Relaxed structures from a DFT study of a free-standing 0.42 nm diameter [110] nanowire of TaN (Fm-3m); 4 atoms per repeat

They can include metastable forms, forms that only their symmetry keeps from distorting, and reference structures, such as a clean host or a free molecule. Many lattices were held, and may come from another functional.

A wire (2 N and 2 Ta atoms), relaxed in PBEsol:
4
Lattice="3.111 0 0 0 13.7 0 0 -6.85 11.8645" pbc="T F F"
Ta 0 2.929 4.981
N 1.556 2.087 5.766
N 0 4.763 6.099
Ta 1.556 3.921 6.884

A wire (2 N and 2 Ta atoms, spin-polarized), relaxed in r2SCAN:
4
Lattice="3.111 0 0 0 13.7 0 0 -6.85 11.8645" pbc="T F F"
Ta 0.068 2.914 4.976
N 1.634 2.08 5.761
N 3.084 4.77 6.104
Ta 1.538 3.936 6.889
